formula	symmetry	functional	result
potassium iron(III) diphosphate	P2_1/c	r2SCAN+U shifted to the HSE06 gap	threshold energy for direct absorption of 1 per micrometer 4.11 eV; calculated absorption onset energy minus bandgap 0.07 eV; threshold energy for direct absorption of 10 per micrometer 4.29 eV; linear absorption coefficient (direct transitions, 589 nm) 0.00 per μm; ideal solar cell efficiency for a 0.5 μm thick absorber with direct absorption only 0.0 %
RhSbBr6	C2	r2SCAN+rVV10	density-of-states mass md* for holes 2.0 m₀; valence band effective density of states Nv at 300 K 6.9e+19 per cm³; valence-band separation Ev1 − Ev2 0.84 eV
C18H11IN2O	P-1	HSE	calculated minimum direct band gap 2.78 eV; calculated SOC-corrected band gap 2.74 eV; calculated smallest direct gap including spin–orbit coupling (SOC) 2.77 eV
Ca2SiF8	C2/m	r2SCAN shifted to the HSE06 gap	refractive index nb at 589 nm 1.42; refractive index at 589 nm at 13° to the c axis 1.44; n (λ = 589 nm, E at 32° to a) 1.44